Calculated properties

compound, symmetry, method, result
BiIrS2, R-3m, DFT (r2SCAN), quadrupole coupling size (Ir) 274 MHz; highest NQR line (Ir) 137 MHz; field gradient Vzz (S) 0.29 ×10²¹ V/m²; quadrupole coupling size (S) 0.493 MHz; highest NQR line (S) 0.247 MHz
Ti3VTe8, R-3m, r²SCAN+rVV10, quadrupole coupling size (V) 6.08 MHz; highest NQR line (V) 1.24 MHz
LaCu2PuO2Se2, P4mm, DFT (r2SCAN), quadrupole coupling size (Cu) 2.37 MHz; highest NQR line (Cu) 1.35 MHz; field gradient Vzz (O) -1.08 ×10²¹ V/m²; field gradient's asymmetry (O) 0.25; quadrupole coupling size (O) 0.666 MHz; highest NQR line (O) 0.197 MHz
Zr3NiIr2ZnGa2, Amm2, DFT (r2SCAN), quadrupole coupling size (Ir) 756 MHz; highest NQR line (Ir) 378 MHz
Ca3AuGa3Ge2, P-62m, DFT (r2SCAN), quadrupole coupling size (Au) 33.0 MHz; highest NQR line (Au) 16.5 MHz
RbAu4In2, I4/mcm, DFT (r2SCAN), quadrupole coupling size (Au) 265 MHz; highest NQR line (Au) 151 MHz
Ca3CoIrO6, C2/c, r²SCAN+U, quadrupole coupling size (Ir) 577 MHz; highest NQR line (Ir) 309 MHz
CsHgIrF6, P312, DFT (r2SCAN), quadrupole coupling size (Hg) 172 MHz; highest NQR line (Hg) 85.8 MHz; field gradient Vzz (Ir) -4.56 ×10²¹ V/m²; field gradient's asymmetry (Ir) 0.00; quadrupole coupling size (Ir) 90.1 MHz; highest NQR line (Ir) 45.0 MHz
VCr3Ir4, I4/mmm, DFT (r2SCAN), quadrupole coupling size (Ir) 201 MHz; highest NQR line (Ir) 101 MHz
CsPd2Hg, R-3m, DFT (r2SCAN), quadrupole coupling size (Pd) 62.6 MHz; highest NQR line (Pd) 18.8 MHz; field gradient Vzz (Hg) 50.0 ×10²¹ V/m²; field gradient's asymmetry (Hg) 0.00; quadrupole coupling size (Hg) 468 MHz; highest NQR line (Hg) 234 MHz
CaAu2F12, P-4m2, r²SCAN+rVV10, quadrupole coupling size (Au) 173 MHz; highest NQR line (Au) 86.8 MHz
Sc2AuZn, P4/mmm, DFT (r2SCAN), quadrupole coupling size (Au) 157 MHz; highest NQR line (Au) 78.5 MHz
Sr2AuZn4Al3, P-4m2, DFT (r2SCAN), quadrupole coupling size (Au) 176 MHz; highest NQR line (Au) 87.9 MHz
Li6OsO6, R-3, DFT (r2SCAN), quadrupole coupling size (Os) 392 MHz; highest NQR line (Os) 197 MHz
CaAu2Zn6, P4/mmm, DFT (r2SCAN), quadrupole coupling size (Au) 235 MHz; highest NQR line (Au) 118 MHz
Ba3Lu2IrO9, P-3m1, DFT (r2SCAN), quadrupole coupling size (Ir) 31.4 MHz; highest NQR line (Ir) 16.1 MHz
FeRh2Ir, Cmmm, DFT (r2SCAN), quadrupole coupling size (Ir) 61.2 MHz; highest NQR line (Ir) 30.8 MHz
LiHgPd2F8, C2/m, DFT (r2SCAN), quadrupole coupling size (Hg) 149 MHz; highest NQR line (Hg) 76.7 MHz
HfRuIr2, P4/mmm, DFT (r2SCAN), quadrupole coupling size (Ru) 17.5 MHz; highest NQR line (Ru) 5.26 MHz; field gradient Vzz (Ir) 6.55 ×10²¹ V/m²; field gradient's asymmetry (Ir) 0.84; quadrupole coupling size (Ir) 129 MHz; highest NQR line (Ir) 71.8 MHz
Ca6Zn2N, P2_1/c, DFT (r2SCAN), quadrupole coupling size (N) 0.148 MHz; highest NQR line (N) 0.126 MHz
Rb2AuBi, Cmcm, r²SCAN+rVV10, quadrupole coupling size (Au) 589 MHz; highest NQR line (Au) 295 MHz
NaAuIn2, Cmcm, DFT (r2SCAN), quadrupole coupling size (Au) 206 MHz; highest NQR line (Au) 103 MHz
C3H10Br3HgN, P2_1/c, r²SCAN+rVV10, quadrupole coupling size (Hg) 331 MHz; highest NQR line (Hg) 166 MHz
Sr5Pd2Au2, Cmce, DFT (r2SCAN), quadrupole coupling size (Au) 21.1 MHz; highest NQR line (Au) 10.6 MHz
MgIr2B2, Fddd, DFT (r2SCAN), quadrupole coupling size (Ir) 817 MHz; highest NQR line (Ir) 415 MHz
CoPd6Au, P4/mmm, DFT (r2SCAN), quadrupole coupling size (Au) 16.7 MHz; highest NQR line (Au) 8.33 MHz
PtAgAu2Sn6, P2_1/c, DFT (r2SCAN), quadrupole coupling size (Au) 193 MHz; highest NQR line (Au) 102 MHz
LiHgO, C2/m, r²SCAN+rVV10, quadrupole coupling size (Hg) 621 MHz; highest NQR line (Hg) 311 MHz
HgMnF6, R-3, r²SCAN+U, quadrupole coupling size (Mn) 1.50 MHz; highest NQR line (Mn) 0.451 MHz
ScIrB4, Pbam, DFT (r2SCAN), quadrupole coupling size (Ir) 72.6 MHz; highest NQR line (Ir) 38.2 MHz
Mg2Au2Zn, Immm, DFT (r2SCAN), quadrupole coupling size (Au) 313 MHz; highest NQR line (Au) 171 MHz
Ca2CoRuO6, P-1, r²SCAN+U, quadrupole coupling size (Co) 148 MHz; highest NQR line (Co) 31.7 MHz; field gradient Vzz (Ru) 4.50 ×10²¹ V/m²; field gradient's asymmetry (Ru) 0.39; quadrupole coupling size (Ru) 50.1 MHz; highest NQR line (Ru) 14.6 MHz